Calculated properties

Crystal; Symmetry; System; Theory; Remark; Result
BaMgGe; P4/nmm; neutral Va(Ge) center, Ge-rich; r2SCAN meta-GGA; -; formation energy of the unrelaxed defect 3.00 eV
Mn3GaC; Pm-3m; neutral Va(C) center, C-rich; r2SCAN meta-GGA; -; "formation energy of the unrelaxed defect 0.47 eV; total moment difference (final − initial) 0.5 μB"
ordered In0.125Ga0.875Sb; F-43m; neutral Va(Sb) center, site 16e at 0.87 0.87 0.87, Sb-rich; r2SCAN+rVV10; -; formation energy of the unrelaxed defect 3.45 eV
SrGaGe; P63/mmc; neutral Va(Ga) center, Ga-rich; r2SCAN meta-GGA; -; formation energy of the unrelaxed defect 1.35 eV
NiSi2; Fm-3m; neutral Ni vacancy, Ni-rich; r2SCAN meta-GGA; -; "formation energy of the unrelaxed defect 2.98 eV; total moment difference (final − initial) 0.0 μB"
cementite-type Co3C; -; neutral Va(Co) center, site 8d at 0.18 0.07 0.67, Co-rich; r2SCAN meta-GGA; -; "formation energy of the unrelaxed defect 1.24 eV; total moment difference (final − initial) -1.5 μB"
ordered MgGe0.5Si0.5N2; Pmn21; neutral Va(N) center, site 4b at 0.24 0.81 0.09, N-rich; r2SCAN meta-GGA; -; "formation energy of the unrelaxed defect 4.38 eV; total moment difference (final − initial) 1 μB"
Nb2CrB2; P4/mbm; neutral Cr vacancy, Cr-rich; r2SCAN meta-GGA; -; "formation energy of the unrelaxed defect 2.36 eV; total moment difference (final − initial) -0.6 μB"
C6H8CdCl2N2; P21/m; neutral Va(Cd) center, Cd-rich; r2SCAN+rVV10; -; "formation energy of the unrelaxed defect 4.83 eV; total moment difference (final − initial) 2 μB"
V5Mo4Mn; P4/mmm; neutral Va(Mo) center, site 2h at 0.5 0.5 0.1, Mo-rich; r2SCAN meta-GGA; ends as V on Mo's site beside a vacancy of V; "formation energy of the unrelaxed defect 3.81 eV; total moment difference (final − initial) 0.0 μB"
Sr6CaZr(BO3)6; R-3; neutral Va(O) center, site 18f at 0.04 0.87 0.15, O-rich; r2SCAN meta-GGA; -; "formation energy of the unrelaxed defect 6.63 eV; total moment difference (final − initial) 0.0 μB"
LaPd2Ga2; P4/nmm; neutral Va(Ga) center, site 2c at 0.25 0.25 0.88, Ga-rich; r2SCAN meta-GGA; -; "formation energy of the unrelaxed defect 2.12 eV; total moment difference (final − initial) 0.0 μB"